Simulation summary

HSE06 on r²SCAN geometries predicts that the S primary knock-on atom (PKA) in WS2 (polytype 2H, knock-on atom with 3 bonds to W, 150-atom box at 0 K, r2SCAN+rVV10 cell parameters, knock-on direction roughly 3° from [10-10] and 65° away from heading toward a bonded neighbor, W atom 3.7 Å ahead lying 1.4 Å off the launch axis, initial kinetic energy 24.8 eV, one simulation) (remark: not checked against measurements; may be off, as a trajectory didn't conserve energy well) has a trajectory maximum of E_pot − E_pot(perfect crystal) of 20.83 eV.

DFT-r2SCAN predicts that the N primary knock-on atom (PKA) in Si2N2O (sinoite structure with c < b < a, coordination 3 Si, 200-atom supercell at 0 K, recoil ≈3° away from [100], 59° from the nearest bond vector, path missing the O atom 2.5 Å ahead by 1.1 Å, one trajectory with a 18.8 eV recoil) (remark: not checked against measurements) has a trajectory maximum of E_pot − E_pot(perfect crystal) of 15.36 eV.